DFT results

| Compound | Case | Theory | Remark | Intrinsic coercive field from max. dE/dP along the path, forward switching [MV/cm] | Intrinsic coercive field for backward switching, from the steepest slope of the energy path [MV/cm] |
|---|---|---|---|---|---|
| wurtzite Al0.75Sc0.25N with Ca on 4.17% of the cation sites and Zr on 4.17% of the cation sites | stress-free, one quasi-random Al32Sc12Zr2Ca2N48 cell, uniform polarization reversal through the layered hexagonal structure | r²SCAN | the same calculation in r2SCAN+rVV10 missed its lab check; real films switch at far lower fields | 15.8 | 13.7 |